OH-terminated α-cristobalite SiO2(101), 4.9 single SiOH/nm², reaction O-H* + SiMe3(OMe) → O-SiMe2(OMe)* + CH4 (first ligand exchange), surface supercell of 1.63 nm² / HSE06-D3(BJ)//r²SCAN+rVV10 (remark: r2SCAN+rVV10 missed its lab check on barriers) / activation barrier from the adsorbed state: 2.04 eV / apparent activation energy (TS relative to the separated reactants): 1.18 eV / reverse activation energy from the adsorbed products: 3.25 eV
gaseous HCS⁺, singlet, cation of: thioformyl radical / ωB97X-D3(BJ) / d(C–S): 1.464 Å / d(C–H): 1.085 Å / H-C-S bond angle: 180 °
carbon–silicon neutral-atom pair in isolation, lowest state found, head-on (180° c.m. scattering), c.m. energies / scalar-relativistic PBE0 (remark: not checked against measurements) / classical turning point at 1000 eV: 0.2885 Å / classical turning point at 3000 eV: 0.1603 Å
Ti(CH3)(NH)Cl3* → Ti(CH3)Cl3* + NH* on N/Ti-terminated TiN(100) / rev-vdW-DF2 (remark: this method puts whole depositions too far uphill) / reaction energy with each species adsorbed separately: 0.48 eV
free-standing rutile (P42/mnm) TiO2(110) slab with 8 cation layers, adsorbate-free / r²SCAN+rVV10 (remark: not checked against measurements) / effective coordination number (ECoN) of cation layer 1, counted from the surface (average of the two surfaces): 5.0 / effective coordination number (ECoN) of cation layer 2, counted from the surface (average of the two surfaces): 5.6 / effective coordination number (ECoN) of cation layer 3, counted from the surface (average of the two surfaces): 5.8 / effective coordination number (ECoN) of cation layer 4, counted from the surface (average of the two surfaces): 5.8
amorphous phase of InGaZnO4 (270 K/ps quench), In atom (with a share of the trapped electrons; neighbours O at 2.12, 2.15, 2.26 and 2.54 Å; nearest metal Zn at 2.72 Å; 1.92 Å from the defect) at an O vacancy (charge 0; the missing O was bonded to 2 In and 1 Zn; nearest metals Zn at 1.7 Å, In at 1.9 Å, In at 2.4 Å, Zn at 2.9 Å and Zn at 3.1 Å) / r²SCAN (remark: a learned potential made the glass) / defect-induced increase in the s-electron population of the atom's sphere: 0.16
the aqueous cleavage of the Ge-H bond of GeH(GeH3)2-H (a cluster model of germanium) by HF, 3 further explicit waters, etchant at 1 mol/L, direct path with no adduct / LC-ωPBE-D3(BJ)/SMD//B3LYP-D4 (remark: this method missed its lab check) / Gibbs energy change ΔG for forming the prereaction complex from the separated reactants at 25 °C: 27.1 kJ mol⁻¹ / free energy barrier measured from the isolated reactants at 25 °C for forming Ge–F and breaking Ge–H with 4 H transfers: 147.9 kJ mol⁻¹ / product-complex free energy at 25 °C, referenced to the free reactants: 24.0 kJ mol⁻¹
V(SiH3)2⁻ + SiH3 channel of dissociative attachment to V(SiH3)3 in the gas phase / PBE0-D3(BJ)//ωB97X-D3(BJ) (remark: not checked against measurements) / thermochemical onset at 0 K: -0.40 eV